Simulation summary

Li2MgZnF6 (space group P4/mmm)
functional: rev-vdW-DF2
E<sub>form</sub>: -2.8 eV/atom

N2S3O (space group Cc)
functional: SOGGA11
remark: doubtful: it includes the strain energy of another functional's geometry
E<sub>form</sub>: 0.3 eV/atom

Cu<sub>2</sub>Pb<sub>3</sub>Se<sub>3</sub>Te<sub>2</sub> (space group R-3m)
functional: PET-OMat-S (machine-learned potential)
E<sub>form</sub>: -0.2 eV/atom

C2N4O4Te3 (space group C2/c)
functional: r2SCAN
remark: doubtful: it includes the strain energy of another functional's geometry
E<sub>form</sub>: 0.4 eV/atom

HfPtSSe<sub>3</sub> (space group Pm)
functional: r2SCAN+D3(BJ)
E<sub>form</sub>: -1.0 eV/atom

ZrCoGa<sub>5</sub> (space group P4/mmm)
functional: optB88-vdW
remark: doubtful: it includes the strain energy of another functional's geometry
E<sub>form</sub>: -0.4 eV/atom

Cu<sub>3</sub>CS<sub>4</sub> (space group I-42m)
functional: BEEF-vdW
E<sub>form</sub>: 0.0 eV/atom

TiFe<sub>4</sub>In (space group F-43m)
functional: PBEsol
remark: doubtful
E<sub>form</sub>: -0.2 eV/atom

CaTa<sub>7</sub>O<sub>9</sub> (space group P4/mmm)
functional: HSE06
E<sub>form</sub>: -2.3 eV/atom

ordered MoS<sub>0.5</sub>Te<sub>1.5</sub> (space group Pm)
functional: optPBE-vdW
remark: doubtful: it includes the strain energy of another functional's geometry
E<sub>form</sub>: -0.4 eV/atom

Ir7Ge (space group Fm-3m)
functional: rVV10
remark: doubtful: it includes the strain energy of another functional's geometry
E<sub>form</sub>: 0.1 eV/atom

SnMoSe<sub>3</sub>Te (space group Pm)
functional: SOGGA11
remark: doubtful: it includes the strain energy of another functional's geometry
E<sub>form</sub>: -0.2 eV/atom

PuRhGa (space group P-62m)
functional: SevenNet-0 (machine-learned potential)
remark: not the ground state; doubtful: it relaxed to a cell whose proportions differ from the given one's by over 8%
E<sub>form</sub>: -0.2 eV/atom

SrBa2YTe4 (space group P2/m)
functional: AM05
remark: doubtful: it includes the strain energy of another functional's geometry
E<sub>form</sub>: -1.6 eV/atom

BaSr2GaO4F (space group I4/mcm)
functional: r2SCAN
E<sub>form</sub>: -3.1 eV/atom

CsMgBiBr6 (space group P-31c)
functional: HSE06
E<sub>form</sub>: -1.4 eV/atom